First-principles data

| compound | symmetry | case | functional | result |
|---|---|---|---|---|
| CsKAg2ZrS4 | P2 | -1.2% biaxial strain in the (010) plane | r2SCAN | energy relative to the unstrained cell 1.435 meV/atom; mean in-plane stress, positive in tension -0.695 GPa |
| In2Te5 | I4/m | -4.5% biaxial strain in the (001) plane | PET-OMAD-S (machine-learned potential) | lowest optical phonon at the zone centre (negative if imaginary) 33.41 cm⁻¹ |
| Na2RbKS2 | #99 | - | SOGGA11 | formation energy -0.8 eV per atom |
| NaLi2MoF6 | R-3 | +1.5% uniaxial strain along [0001] | HSE06 | magnetic moment 0.3 μB per atom |